Calculated properties

Q: What does HSE06 on r²SCAN geometries give for an O atom (neighbours Ga at 1.95 Å (which has 4 O), In at 2.15 Å (5 O), In at 2.17 Å (6 O), Zn at 2.28 Å (4 O); 2.02 Å from the defect) at an O vacancy holding one H (charge -1; as H on metal; the missing O was bonded to 1 In and 2 Zn; nearest metals Zn at 1.8 Å, Zn at 2.0 Å, In at 2.1 Å, In at 3.3 Å and Ga at 3.4 Å) in amorphous indium gallium zinc oxide with an atomic ratio of In:Ga:Zn = 3:1:2 (remark: such values missed their lab check; a learned potential made the glass; it may ionize in a larger cell; metals trap two of the electrons, and in HSE06 such forms are almost never as stable as charge +1)?
A: The ¹⁷O NMR quadrupolar coupling parameter C_Q is 2.68 MHz and the quadrupole asymmetry parameter η is 0.66.

Task: estimate the RPBE result for substitutional Co on the Al site at the Al₃Sc(111)/Ru(0001) coincidence interface (one impurity atom per 0.87 nm², near-coincidence match of 3:13 surface cells, in-plane rotation 16.1°, misfit accommodated by straining the ruthenium 2.7% and 2.7%) (remark: not checked against measurements; an idealized interface, with no sites tried inside the Ru).
Answer: minimum segregation energy over all sites, relative to a substitutional site in bulk Al₃Sc (negative if bound) 0.13 eV

Q: What does r²SCAN give for an O atom (bonded to 1 In and 3 Zn at 1.94 to 2.27 Å) in amorphous indium gallium zinc oxide with an atomic ratio of In:Ga:Zn = 2:1:3 (quenched sample no. 3, free of defects) (remark: such values missed their lab check; a learned potential made the glass)?
A: The ¹⁷O NMR quadrupolar coupling parameter C_Q is 1.02 MHz and the quadrupole asymmetry parameter η is 0.79.

Task: estimate the r²SCAN+rVV10 result for wurtzite GaN with 4.17% Fe on the cation sublattice (cell and ions relaxed to zero stress, one Ga₄₆Fe₂N₄₈ SQS cell, single ferroelectric domain) (remark: not checked against measurements).
Answer: e33 piezoelectric coefficient 0.78 C/m2, e31 piezoelectric coefficient -0.43 C/m2, e15 piezoelectric coefficient -0.30 C/m2 and e31,f -0.63 C/m2

Task: estimate the LAK on r²SCAN geometries result for an O atom (bonded to 3 In and 1 Zn; 3.27 Å from the defect) at an O vacancy holding one H (charge -1; as H on metal; the missing O was bonded to 1 In, 1 Ga and 1 Zn; nearest metals Zn at 1.7 Å, In at 2.0 Å, Ga at 2.6 Å, Ga at 3.4 Å and Ga at 3.6 Å) in a-InGaZnO₄ obtained at a quenching rate of 3 K ps⁻¹ (remark: such values missed their lab check; a learned potential made the glass; metals trap two of the electrons, and in HSE06 such forms are almost never as stable as charge +1).
Answer: ¹⁷O NMR quadrupolar coupling parameter C_Q 2.39 MHz

Task: estimate the r²SCAN with HSE06 band edges + a polaron self-interaction correction result for Ba on Si's site in HfSiO4 in I41/amd (remark: a charge may not be stable; such peaks were too low in GaN).
Answer: emission maximum assuming radiative electron capture by a center of charge -1 2.76 eV

Q: What does r²SCAN give for Rh replacing Al in ordered Ga₀.₈₇₅Al₀.₁₂₅As in No. 216 (alloy with ordered site occupancies)?
A: The nearest-neighbor Rh-As distance (charge state +2) is 2.37 Å, the rhodium displacement from the lattice site in the +2 charge state is 0.05 Å, the nearest-neighbor Rh-As distance (charge state +1) is 2.39 Å, the rhodium displacement from the lattice site in the +1 charge state is 0.00 Å, the nearest-neighbor Rh-As distance (charge state -2) is 2.39 Å and the rhodium displacement from the lattice site in the -2 charge state is 0.11 Å.

Q: What does r²SCAN+rVV10//rev-vdW-DF2 give for the reaction Ir(EtCp)(cod)* → Ir(cyclo[CCH2CH2CHCHCH2CH2CH])(EtCp)* + H* on Ir(211) precovered with 7.7 NH per nm² (1.82 nm² cell, cod: 1,5-cyclooctadiene) (remark: the same calculation in rev-vdW-DF2 missed its lab check on clean surfaces' barriers; any barrier to entering the layer is left out)?
A: The energy of the activated complex relative to the reactant in the gas phase is -0.48 eV.

Task: estimate the PBEsol ΔSCF on r²SCAN geometries result for N on C's site next to Ti on Si's site in 4H-SiC in P63mc (4H polytype, charge +1, on the C site with 4 Si at 1.88 to 1.90 Å and the Si site with 4 C at 1.88 to 1.89 Å, atom: Ti with 3 C at 1.98 to 2.01 Å and 1 N at 2.03 Å, part of the defect) (remark: such values missed their lab check, which had only other elements).
Answer: ΔEB(Ti 2p) relative to Ti_Si (q = 0) 0.81 eV

Q: What does r²SCAN+rVV10 give for the reaction In (second layer) + Si (top layer) → In (top layer) + Si (second layer) (direct exchange between the top two layers; the two bonded atoms swap places directly, with no adatom or vacancy to help) on clean silicon (001) 2×1 surface under an equibiaxial in-plane strain of +3.0% (surface cell area 2.51 nm²) (remark: not checked against measurements; a bare dimer is flat rather than buckled in some state; on this stretched face a flat dimer may be lower)?
A: The ΔrE is -0.73 eV.

Task: estimate the transition-state theory on rev-vdW-DF2//r²SCAN+rVV10 result for the reaction O-H* + O-ZrCl3* → (O)2ZrCl2* + HCl (later ligand exchange; following O-H* + ZrCl4 → O-ZrCl3* + HCl; the grafted Zr is bonded to two O and one OH of the surface) on hydroxylated monoclinic HfO₂(1̄11), with 2.3 terminal OH and 2.3 bridging OH per nm² (1.31 nm² surface cell) (remark: r2SCAN+rVV10 missed its lab check on barriers; a lower path may exist; the products lie above the transition state).
Answer: decimal log of the per-second rate constant for surmounting the reaction barrier at 100 °C -5.2, decimal log of the per-second rate constant for surmounting the reaction barrier at 200 °C -1.3, decimal log of the per-second rate constant for surmounting the reaction barrier at 300 °C 1.3 and decimal log of the per-second rate constant for surmounting the reaction barrier at 400 °C 3.1

Q: What does RPBE on rescaled PBEsol geometries give for the open [112̄] step on the (111) surface of Cu in No. 225 (not reconstructed, height of one monolayer) (remark: not checked against measurements; not resolved from the numerical error)?
A: The inverse-square step repulsion constant A (A/w² contribution to the step energy per length at separation w) is 93 meV Å.

Task: estimate the RPBE on r²SCAN geometries result for vacancy-mediated Cd diffusion in TiSi₂ in No. 63 (on the Si site, paired with a V_Si, axes a < c < b) (remark: not checked against measurements; activation energies built on it missed their lab check).
Answer: migration energy along [100] 0.65 eV, upper-bound migration barrier for diffusion in the (010) plane 0.68 eV, upper bound on the 3D migration barrier 2.04 eV and E_saddle,max (solute hops) − E_min (solute–vacancy pair) 0.28 eV

Task: estimate the HSE06-D3//r²SCAN+rVV10 result for the SiH₂I₂/In₀.₅Ga₀.₅As(110) adsorption system with a bare substrate (coverage 0.69 per nm², reacted: split into SiH2I (on As) and I (on In), 1 I-Si bond opened) (remark: the same calculation in r2SCAN+rVV10 missed its lab check; the alloy is an ordered stand-in; other products may be lower).
Answer: reactive adsorption energy relative to the gas-phase molecule (negative = exothermic) -2.23 eV

Task: estimate the HSE result for the P–Cd complex (P_{N}–Cd_{Ga}) in GaN (minimum-energy configuration at every charge state) (remark: not checked against measurements).
Answer: relaxation volume in charge state 0 21.1 Å3, slope of the defect formation energy versus biaxial strain in the (001) plane (tensile positive) for charge state 0 -353 meV/%, lowest slope of formation energy vs. tensile strain among defect orientations, uniaxial stress along [100], charge 0 -176 meV/% and maximum ∂E_form/∂ε over orientations, uniaxial tension along [100] with lateral relaxation, charge state 0 -92 meV/%

Task: estimate the HSE06 on r²SCAN geometries result for a Zn atom (bonded to 6 O at 2.08 to 2.47 Å) in amorphous indium gallium zinc oxide with an atomic ratio of In:Ga:Zn = 3:2:1 (quenched sample no. 5, free of defects) (remark: such values missed their lab check; a learned potential made the glass).
Answer: ⁶⁷Zn NQCC (C_Q) 20.2 MHz